DFT results

Formula, Space group, System, Method, Remark, Result
K2HfTeO6, "Fm-3m, No. 225", +2.4% uniaxial strain parallel to [001], r2SCAN+D3(BJ), -, volume 13 Å³ per atom
YZrTaO6, "P42nm, No. 102", -, SevenNet-l3i5 (machine-learned potential), -, shear modulus (Hill average) 78.17 GPa; Young's modulus (Hill average) 205.8 GPa; elastic constant C11 230.5 GPa; elastic constant C12 165.8 GPa; elastic constant C13 130.7 GPa; elastic constant C33 392.4 GPa
VZr2, P6/mmm, -, r2SCAN meta-GGA, without LO-TO splitting, top optical phonon 183 cm⁻¹
Fr2LuAgI6, "Fm-3m, No. 225", -, PET-MAD-S 1.6 (machine-learned potential), -, volume 44 Å³ per atom
V3C, Cmcm, -, PET-OMat-S (machine-learned potential), -, volume 11 Å³ per atom
CdZn5STe4Se, "Cm, No. 8", -, DFT (PBEsol), -, volume 26 Å³ per atom
Co2Si, "Fm-3m, No. 225", biaxially strained by +2% in the (001) plane, WC, -, net moment 0.2 μB per atom
SrMg2TeO6, "R-3, No. 148", under an applied pressure of 5 GPa, r2SCAN meta-GGA, -, change in volume -3.432 %